DFT results

Ti3AuAl2 in Cmmm, (010) surface, 11.7 Å film | HSE06 | DOS near E_F (about ±0.2 eV) 0.789 states/eV per atom
La₂RuNi₃ in R-3m, rhombohedral, Ca-for-La substitution (CaLa), on 1 of 8 sublattice sites | r²SCAN-L | DOS near E_F (about ±0.4 eV) 0.822 states/eV per atom
(110) V₂Au₃ surface in P4/nmm, tetragonal, 9.3 Å thick | r2SCAN (remark: not the ground state; doubtful: the cells may be in different spin or electronic states, so their differences needn't come from the stated change) | magnetic moment 0.59 μB/atom
CrAsTe in P213, (001) surface, 9.4 Å film | PBEsol | magnetic moment 1.00 μB/atom
BiNbO4 in P-1, Ce substituting for Nb (site 2 of 2), 1 in 4 | N12 (remark: doubtful: it includes the strain energy of another functional's geometry) | substitution energy E_sub 0.93 eV
(001) LiBeN surface in P2₁/c, monoclinic, 9.4 Å thick | HISS | electron affinity 2.94 eV
GeSi₃C₃Sn in P3m1, trigonal, neutral Sn vacancy (VSn) (site 1 of 2), 48-atom supercell, referenced to the pure elements | PET-OMat-S (machine-learned potential) | E_form 3.84 eV
Sc₃CuZn₃Si₂ in P-62m, hexagonal | BEEF-vdW | calculated E_gap 0.00 eV